Calculated properties

bare α-Al2O3(0001), ordered monolayer of the phosphonic acid C18H39O3P (R-PO(OH)2 → RPO3H* + H*, R = octadecyl, H* on a surface anion), 5.11 molecules per nm², 1 per cell by rev-vdW-DF2 (remark: this kind of calculation missed its lab check; protons moved, so the layer isn't quite the equation's product; includes a rearrangement of the surface) → film thickness from the topmost atom of the uncoated substrate to the topmost atom of the monolayer, ignoring hydrogen 22.9 Å
gas-phase electron-impact dissociative ionization e + ScF2 → ScF⁺ + F + 2e by ωB97M-V//ωB97X-D3(BJ) (remark: not checked against measurements; unsure, as CCSD(T) disagrees) → thermodynamic threshold energy at 0 K 12.83 eV
gas-phase reaction ScCl3 + NH3 → ScCl2(NH2) + HCl by r2SCAN-D4//PBE0-D3(BJ) (remark: not checked against measurements) → 298 K reaction enthalpy 92.3 kJ/mol
zinc-blende BP, Cu-on-B substitution by DD-RSH-CAM (remark: less sure for a partly filled d or f shell; this method missed its lab check) → donor level (+1/0) above Ev 0.38 eV, donor level (+1/0) below Ec 1.57 eV, acceptor level (0/-1) above Ev 0.81 eV, acceptor level (0/-1) below Ec 1.15 eV, double acceptor level (-1/-2) above Ev 1.60 eV, double acceptor level (-1/-2) below Ec 0.35 eV
bare Rh(111) surface, N atom (bonded to 2 C, and to Rh of the surface) of intact adsorbed pyridine, coverage = 1.01/nm2 by r2SCAN ΔSCF on r2SCAN+rVV10 geometries (remark: its lab check passed, but had no case like this) → binding energy Eb of the nitrogen 1s level with respect to the Fermi energy after calibration to one experimental line 397.74 eV
a-InGaZnO (In:Ga:Zn = 5:1:3), In atom (neighbours O at 2.11, 2.11, 2.18, 2.22, 2.24 and 2.28 Å; nearest metal Zn at 3.13 Å; 4.56 Å from the defect) at interstitial H (charge 0; as H on metal; nearest metals Zn at 1.8 Å, In at 2.0 Å, In at 2.7 Å, Zn at 2.9 Å and Zn at 3.6 Å) by LAK on r2SCAN geometries (remark: a learned potential made the glass; the structure isn't a minimum in HSE06; this form is never the stable one in HSE06) → l = 0 component of the spin population in the atom's PAW augmentation sphere -0.001 electrons, p contribution to the atom's net spin in its projector augmented-wave (PAW) sphere 0.001 electrons, d component of the site-projected spin magnetisation (PAW sphere) 0.003 electrons
interstitial H at the Σ11 (113)[1-10] symmetric tilt grain boundary in L12 Al3Sc, solute concentration per unit boundary area: 0.9 nm⁻² by r2SCAN → nearest-neighbor H-Al distance (shortest) 1.74 Å, nearest-neighbor H-Sc distance (shortest) 1.86 Å, net Bader charge of the H solute atom -0.87 e, dilation normal to the GB plane relative to the clean GB 0.02 Å
zinc-blende AlAs, hydrogen-oxygen pair (H_i–O_As), charge 0, Cs symmetry, local vibrational mode: the 5th highest of 10 found about its light atoms by r2SCAN (remark: further local modes may be missing) → harmonic vibrational wavenumber 462 1/cm, harmonic frequency ω with the defect oxygen atom labeled as ¹⁸O instead of ¹⁶O 450 1/cm
gaseous GaH(AsH3), name: (arsine)hydridogallium by CCSD(T)//ωB97X-D3(BJ) (remark: not checked against measurements) → vertical ionization energy 7.88 eV, adiabatic ionization potential 7.46 eV, E(neutral) − E(anion) with both at the neutral equilibrium geometry 0.13 eV, adiabatic electron affinity EA_ad 0.23 eV, anion vertical detachment energy 0.33 eV
single Ru adatom on Cu(100) with 0.25 ML Ta substituted into the top layer by RPBE (remark: not checked against measurements; the adatom is metastable, as it's lower once it enters or rearranges the surface; it may sink or react before it hops; the adatom is partly embedded, or the surface buckles under it; the added element's arrangement is assumed) → adatom migration barrier for hopping in the most favourable direction 0.605 eV, energy barrier for the exchange mechanism with a surface atom 0.417 eV
78° asymmetrical (1 -2 11)/(6 1 -11) grain boundary of Ru2Al3 (Os2Al3 structure) by r2SCAN (remark: not checked against measurements) → grain boundary energy 1.6 J/m2
gas-phase dissociative ionization e⁻ + Ru(allyl)Br(CO) → Ru(allyl)(CO) + Br⁺ + 2 e⁻ by B2GP-PLYP-D3(BJ)//ωB97X-D3(BJ) (remark: not checked against measurements) → thermodynamic threshold energy at 0 K 15.32 eV
V_O centre in the near-interface region of the Al2O3/4H-SiC(0001) system, 0.5 Å into the amorphous Al2O3 from interface 2, the C face, (000-1), of 4H-SiC against Al2O3, at a site bonded to 1 Al + 1 C by TASK (remark: one site in one model; one charge is only metastable; the same calculation in HSE06 missed its lab check) → +1/0 CTL referenced to the 4H-SiC VBM -0.48 eV
pristine W(110), MoO2Cl2 adsorbed on a full inhibitor layer of 3-hexyne (bound by hexyne → C6H9* + ½ H2; 3.4 per nm²), less one molecule per cell,, supercell area of 1.48 nm² by transition-state theory on rev-vdW-DF2//r2SCAN+rVV10 (remark: not checked against measurements; with estimated vibrations) → Arrhenius desorption activation energy of the intact molecule at 400 °C 4.14 eV, 250 °C rate constant for desorption as the intact molecule, as log10(k/s⁻¹) -21.9, 400 °C rate constant for desorption as the intact molecule, as log10(k/s⁻¹) -13.0, 550 °C rate constant for desorption as the intact molecule, as log10(k/s⁻¹) -7.4
La_Hf at the 180° domain wall on (010) in polar orthorhombic HfO2 (space group Pca2_1), DW type: locally Pbca with tetragonal pattern inverted and no polar-layer offset, charge: -1, defect position in nonpolar parent cell: (0, 0, 0), DW area per defect: 106 Å² by PBEsol on r2SCAN+rVV10 geometries (remark: not checked against measurements; uncorrected for its images' field, which can attract the wall) → defect–wall interaction energy, with attraction counted as positive 0.077 eV, unsigned energy difference of the defect between the two domains 0.001 eV
Mg-Ta co-doped h-BN-like AlN (16.7% Mg, 8.33% Ta of cation sites), constrained to be planar, film constrained in plane to the (0001) net of the wurtzite phase, equibiaxial strain +3%, alloy modeled by one Al36Mg8Ta4N48 SQS by LDA (remark: the same calculation in HSE06 missed its lab check) → computed band gap (counting any defect levels) 0.60 eV
β-Si3N4(0001) with 6.0 NH2 and 6.0 NH per nm², etch step (*N)2(*NH)Ti(NH2) + HF(g) + H2O(g) → (*N)2(*NH)TiF + H2O(g) + NH3(g) (HF replacing NH2, with H2O as the proton's relay; Ti in place of the reacting Si atom), 1.50 nm² cell by HSE06-D3(BJ)//r2SCAN+rVV10 with a CCSD(T) cluster correction (remark: r2SCAN+rVV10 missed its lab check on barriers) → activation barrier relative to the adsorbed reactants 0.20 eV, barrier height relative to the separated reactants -0.94 eV, reverse barrier from an intermediate 1.05 eV, ΔE_overall (maximum of later-state minus earlier-state energy, incl. desorption) 0.80 eV
alpha-quartz SiO2(0001) bearing 9.7 geminal silanol groups per square nanometer, Sn atom (in C8H26N4Sn; bonded to 4 N, and to O of the surface) of reacted Sn(NMe2)4 (turned into C8H26N4Sn (with H2 from the slab, on O)), coverage = 0.70/nm2 by r2SCAN+rVV10 (remark: other products may be lower) → length of the shortest tin–nitrogen bond 2.01 Å, maximum Sn–N bond length 2.32 Å, adsorbate–surface Sn–O bond length 2.05 Å, height above the topmost non-hydrogen atom of the adsorbate-free surface 2.1 Å
one Zn atom filling a monovacancy 1.9 Å beneath the Pd(100) surface by rev-vdW-DF2 → signed vertical distance of Zn above the clean slab's top atoms -1.91 Å, off-site displacement of Zn 0.03 Å, shortest Zn–Pd distance 2.70 Å, QTAIM charge of Zn 0.57 e, max. host atom displacement 0.03 Å
Ag on Mo's site in free-standing monolayer 2H-MoS2 by rev-vdW-DF2 → stable charge state at midgap Fermi level 0.00 e
non-crystalline In-Zn oxide of metal composition In:Zn = 1:1, O atom (bonded to 2 In and 2 Zn; 3.74 Å from the defect) at an O vacancy (charge +2; the missing O was bonded to 3 In; nearest metals In at 1.9 Å, In at 2.1 Å, In at 2.6 Å, Zn at 2.9 Å and Zn at 3.3 Å) by r2SCAN (remark: such values missed their lab check; a learned potential made the glass) → ¹⁷O NMR quadrupolar coupling parameter C_Q -1.59 MHz, asymmetry parameter of the nuclear quadrupole interaction 0.78
gaseous BH2Br, name: bromoborane by ωB97M-V without VV10//ωB97X-D3(BJ) → dipole moment μ 0.58 D
diamond cubic Si in Fd-3m, no. 227, manganese substitutional (Mn_Si), N↑ − N↓ equivalent to 2 μB at q = +1 and 3 μB at q = 0 by DD-r2SCAN (remark: may be a broken-symmetry spin state; such values missed their lab check) → reorganization energy in charge state +1, from the optimized geometry of charge state 0 0.10 eV, Huang-Rhys parameter for charge state +1, from the relaxed geometry of charge state 0 5.2, effective harmonic phonon energy of the q = +1 potential energy curve in the +1/0 configuration coordinate diagram 19 meV, reorganization energy in charge state 0, from the optimized geometry of charge state +1 0.10 eV, Huang-Rhys parameter for charge state 0, from the relaxed geometry of charge state +1 5.3, effective harmonic phonon energy of the q = 0 potential energy curve in the +1/0 configuration coordinate diagram 19 meV
diamond-cubic Ge, boron–vacancy pair (Vac_Ge–B_Ge), at the measured lattice, charge 0, spin 1/2, about Cs symmetry, nucleus: Ge with 4 Ge at 2.45 to 2.46 Å, 6.26 Å from the atom with the most spin, mean of 2 alike by DD-PBE0 on HSE06 geometries (remark: sensitive to the k-mesh; rough, as it's sensitive to the k-mesh; the isotropic part lacks core polarization) → ⁷³Ge Fermi contact hyperfine interaction -7.88 MHz, anisotropic ⁷³Ge hyperfine coupling constant b (A∥ = a + 2b) -0.97 MHz